Computed values

Compound & Symmetry & System & Method & Remark & Result \\
\hline
fluorosilicate glass (SiOF) with 7 atomic percent fluorine (model composition Si36F8O68) & - & reaction Si-F + NH3 → Si-NH2 + HF of one molecule with one Si-F bond, for one representative 1.58 Å bond, attacked Si with Si–F 1.58 Å and Si–O 1.61, 1.61 and 1.61 Å, leaving F bonded to 1 Si & r²SCAN+rVV10 & the glass is a bond-switching model & zero-point correction to the energy of the molecule beside the bond before it reacts (relative to the free gas and the empty glass) 0.13 eV; zero-point correction to the transition-state energy (relative to the free gas and the empty glass) 0.02 eV; zero-point correction to the reaction energy (from the free gas and the empty glass, with the by-product removed to the gas) -0.05 eV \\
gaseous Sn(tBu) & - & name: (tert-butyl)tin & ωB97M-V//ωB97X-D3(BJ) & - & ground-state spin multiplicity 2 \\
process TeH(g) + e⁻ → Te(g) + H⁺(g) + 2e⁻ & - & - & PBE0-D3(BJ)//ωB97X-D3(BJ) & not checked against measurements & thermochemical threshold energy at 0 K 16.35 eV \\
c-BAs & - & substitutional F on the As site, -1 charge state, 1 unpaired spin, F displaced from the lattice site, 1×10²⁰ defects per cm³, at 300 K, within the relaxation time approximation, without phonon-carrier scattering & r²SCAN + T-matrix and Boltzmann transport & this method missed its lab check on dopants that give free carriers; leaves out scattering by the defect's spin or reorientation & phonon frequency (below which 50% of the heat is carried) 1.9 THz; phonon mean free path (below which 50% of the heat is carried) 500 nm \\
dissociation of adsorbed PF into F and P adatoms on Si-terminated PtSi(011) (lattice constants b < a < c) & - & - & optB88-vdW//rev-vdW-DF2 & the same calculation in rev-vdW-DF2 missed its lab check & activation barrier from the adsorbed reactant 0.34 eV \\
rhombohedral AlF3 & - & interstitial W & DD-RSH-CAM & this charge state isn't settled & distance from the W atom to its nearest neighbour, F (charge +5) 1.90 Å; distance from the W atom to its nearest neighbour, F (charge +4) 1.97 Å; distance from the W atom to its nearest neighbour, F (charge +3) 2.03 Å; distance from the W atom to its nearest neighbour, F (charge +2) 2.02 Å; distance from the W atom to its nearest neighbour, F (charge +1) 2.07 Å; distance from the W atom to its nearest neighbour, F (charge 0) 2.01 Å \\
freestanding anatase (I41/amd) TiO2 (100) slab with 8 cation layers & - & double-sided adsorption, 2 NH3 per side per (2×1) cell of 72 Å² & one-shot HSE06 on r²SCAN+rVV10 orbitals and geometries & not checked against measurements; sensitive to the arrangement of H & change in ionisation energy from the bare film (from the bulk band edge, mean of both faces) -1.25 eV \\
isolated Y⁰–Tl⁰ atom pair & - & lowest electronic state found, relative to the separated-atom limit & scalar-relativistic r²SCAN & not checked against measurements; lacks spin-orbit coupling, which matters here & interaction energy (1.8 Å apart) 12.30 eV; interaction energy (2 Å apart) 5.363 eV; interaction energy (2.2 Å apart) 1.882 eV; interaction energy (2.4 Å apart) -0.052 eV; interaction energy (2.6 Å apart) -0.977 eV \\
the aqueous cleavage of the Si-N bond of Si(OH)3-NH2 (a cluster model of silicon nitride) by two HF & - & 3 further explicit waters, etchant at 1 mol/L, its parts already together, associative path & ωB97M-V/C-PCM//B3LYP-D4 & this method missed its lab check & Gibbs energy of the reactant complex relative to the separated reactants (25 °C) -9.7 kJ/mol; Gibbs energy of the first transition state relative to the separated reactants (Si-F forms and H transfer, 25 °C) -2.3 kJ/mol; Gibbs energy of the intermediate relative to the separated reactants (adduct, 25 °C) -44.8 kJ/mol; Gibbs energy of the second transition state relative to the separated reactants (Si-N breaks, 25 °C) -30.7 kJ/mol; Gibbs energy of the product complex relative to the separated reactants (25 °C) -76.1 kJ/mol \\
wurtzite Zn0.67Mg0.33O:La with 12.5% cation-site substitution and 6.25% of cation sites vacant for charge compensation & - & fully relaxed Zn23Mg16La6O48 supercell, one special quasi-random structure & DFT (PBEsol) & not checked against measurements & longitudinal sound speed along c at open circuit 5.78 km/s \\
HfZrO4 & Pc, #7 & oxygen divacancy, chemically ordered alloy, most stable configuration at every charge state & HSE06 hybrid DFT & the supercell may bias an open shell's anisotropy; its two charges lie on unlike sites or axes; a charge isn't stable at this strain; not checked against measurements & transition level above the valence band top at +2% biaxial strain in the (001) plane (+2/+1) 3.905 eV \\
HfO2 (amorphous, 6.7 surface OH per nm²) & - & Si atom (bonded to 3 C and Cl) of intact adsorbed SiMe3Cl, surface concentration Γ = 0.84 nm⁻² & HSE06 ΔSCF on r²SCAN+rVV10 geometries & its lab check passed, but had no case like this; one small patch, and a learned potential made the glass & core-level Si 2p3/2 binding energy (from the vacuum level of the adsorbate-free surface, calibrated to one measured line) 106.27 eV \\
anatase TiO2:Al (2 Al replacing Ti, 1 O vacancy, 8-formula-unit cell) & - & lowest arrangement found, (101) film at -2% biaxial strain, space group P1, the ideal anatase cell's axes, single domain at 0 K and fixed strain & DFT-LDA & the same calculation in r2SCAN+rVV10 missed its lab check; the anatase cell is partly reconstructed; functionals give different space groups; for one orientation of the dopants & permittivity between fields of ±1 MV/cm (normal to the film) 16.6; polarization induced by 1 MV/cm (normal to the film) 1.38 μC/cm²; energy density stored at 1 MV/cm (normal to the film) 0.69 J/cm³ \\
SiO2 on the polar planes of SiC (4H polytype) & - & O atom (bonded to 1 C at 1.48 Å and 1 Si at 1.69 Å with an angle of 120°; 5.1 Å from the defect's centre; 0.6 Å into the amorphous SiO2 from the interface at the C face (000-1) of 4H-SiC) at an O vacancy (charge 0; 1.7 Å into the amorphous SiO2 from the interface at the C face (000-1) of 4H-SiC) in a stack & HSE06 hybrid DFT & one small model of the interface & intrinsic-atomic-orbital (IAO) charge of O (ground state) -0.66 e \\
pristine Ru(0001) & - & surface Ru atom (bonded to H and 9 Ru, and to Si of the adsorbate; 0.1 Å above the adsorbate-free surface's top heavy atom) beside intact adsorbed SiH2, surface concentration Γ = 0.99 nm⁻² & PBEsol ΔSCF on r²SCAN+rVV10 geometries & its lab check passed, but had no case like this; partly dissociated, with a bond stretched by over 18%; at best metastable, as a reacted form is lower & core-level Ru 3d5/2 binding energy (from the Fermi level, calibrated to one measured line) 279.80 eV; core-level Ru 3d5/2 binding-energy shift (relative to the substrate's own line) -0.19 eV \\
gaseous ScHCl2 & - & name: dichlorohydridoscandium & CCSD(T)//ωB97X-D3(BJ) & not checked against measurements & vertical ionization energy 10.77 eV; adiabatic ionization energy (the cation is rearranged) 9.44 eV; vertical electron affinity 1.22 eV; adiabatic electron affinity 1.43 eV; anion vertical detachment energy 1.69 eV \\
tetragonal SrTiO3 & - & oxygen–strontium divacancy, charge +1, spin 1/2, on the O site with 4 Sr and 2 Ti at a mean 2.49 Å, about C1 symmetry, nucleus: Ti with 5 O at 1.76 to 1.93 Å, 1.93 Å from the atom with the most spin & r²SCAN on HSE06 geometries & this charge is never the stable one; some of the distortion may be the host's own; in a test radical the isotropic part was over 25% off the all-electron value & isotropic ⁴⁷Ti hyperfine coupling a 7.07 MHz; axial ⁴⁷Ti hyperfine coupling b (A∥ = a + 2b) -0.05 MHz \\
isolated P⁰–Ar⁰ atom pair & - & lowest electronic state found, relative to the separated-atom limit & scalar-relativistic Hartree-Fock & not checked against measurements & interaction energy (2.8 Å apart) 0.555 eV; interaction energy (3 Å apart) 0.315 eV; interaction energy (3.25 Å apart) 0.153 eV; interaction energy (3.5 Å apart) 0.073 eV \\
*CH3CH(CH3)C(CH3)CH3 → *CH3C(CH3)C(CH3)CH3 + *H on RuAl(100) (Al-terminated) & - & - & optB88-vdW//rev-vdW-DF2 & not checked against measurements & reaction energy (each species adsorbed separately) 0.38 eV \\
bcc Mo Σ9 (114)[1-10] symmetrical tilt grain boundary containing Ni & - & boundary loaded with 1.19 solute atoms per nm² & r2SCAN meta-GGA & this method missed its lab check & segregation energy from its most stable site in bulk Mo (negative if bound) (most stable site) -1.51 eV \\
one Y atom on free-standing monolayer h-BN with a single B vacancy whose 3 rim atoms are replaced by O & - & at the transition state for passing through & r²SCAN+rVV10 & - & shortest Y-B distance 2.36 Å; deformation energy of the sheet 8.02 eV \\
Hf0.5Zr0.5O2 (Pca2₁) doped with Sn at 6.25% of the cation sublattice & - & fully relaxed Hf15Zr15Sn2O64 supercell, one special quasi-random structure & r²SCAN+rVV10 & - & effective coordination number of O 3.4; mean bond length of O 2.136 Å \\
gas-phase dissociation P(vinyl)2⁻ → P(vinyl)⁻ (rearranged) + C2H3 & - & - & ωB97M-V//ωB97X-D3(BJ) & not checked against measurements & dissociation energy at 0 K 3.80 eV \\
TaN & P-6m2, #187 & self-supporting film (orientation (0001), thickness 0.72 nm), thickness 5 atomic layers, two Ta-terminated surfaces, plus an ordered top-side O adlayer, areal density 6.7 at./nm² & r2SCAN meta-GGA & this method missed its lab check on elements' work functions & work function (mean of the top and bottom faces) 5.21 eV \\
gas-phase reaction CH3CH(OH)CH2NCH2 → CH2CHCH2NCH2 + H2O & - & - & r²SCAN+rVV10//PBE0-D3(BJ) & not checked against measurements & reaction enthalpy at 298 K 79.2 kJ/mol \\
reaction Ir(Cp)* + O* → Ir* + cyclo[CH(O)CHCHCHCH]* on Ir(211) & - & - & optB88-vdW//rev-vdW-DF2 & this method puts whole depositions too far uphill & reaction energy (each species adsorbed separately) 0.86 eV \\
restructured a-SiO2 with OH groups after adsorption of 1.4 HF molecules per nm² & - & removal of one surface atom as H2O(g), 1.45 nm² supercell & HSE06//r²SCAN+rVV10 & not checked against measurements; a rebuilt layer, which a real surface needn't reach; an upper bound; one patch of a glass that a learned potential made & removal energy (at the easiest site found, with any ligands taken from the surface) 0.69 eV \\
Al(111)/w-Al0.67Sc0.33N(0001)/Al(111) capacitor in short circuit & - & 8 cation planes thick, ordered alloy with zigzag chains of the rarer cation, fcc Al strained to fit the film, abrupt single-domain model, with 1/3 N removed for each outermost cation at its top interface, polarized toward the top interface & TASK on r²SCAN+rVV10 geometries & not checked against measurements; an electrode reconstructed; an electrode reconstructed in the reference capacitor & shift of the top interface's electron barrier from the stoichiometric interface's -0.66 eV \\
the gas-phase reaction Ru(chd)(CO)2 + Si(OH)(CH3)(OSiH3)2 → RuH(OSi(CH3)(OSiH3)2)(chd)(CO)2 & - & second reactant: a molecular model of a silanol beside a methyl; surface modeled: a low-k organosilicate; chd: 1,3-cyclohexadiene & ωB97X-D3(BJ) & the new group bends back onto the metal, which a surface may not allow & Hirshfeld charge on the Ru in the product 0.32 e \\
NH2N* dissociation to NHN* + H* at the (111) surface of copper & - & - & rev-vdW-DF2 & this method missed its lab check & activation barrier from the adsorbed reactant 1.29 eV \\
diamond (C) & - & substitutional N complexed with substitutional N, charge 0, atom: C with 1 N at 1.45 Å and 3 C at 1.52 to 1.55 Å, 1.4 Å from the defect & PBEsol ΔSCF on r²SCAN geometries & such values missed their lab check & core-level C 1s binding-energy shift (relative to the perfect crystal) 0.71 eV \\
bare TiN(100) + 5.6 F/nm² & - & recoil ejection of F from the surface, momentum imparted along the outward normal to the topmost atom, F, held to the surface by 1 F-Ti bond, 0.71 nm² surface cell at 0 K & r²SCAN molecular dynamics & not checked against measurements & outward kinetic energy left to the F once it has escaped (estimated after a recoil of 8.742 eV) 2.46 eV \\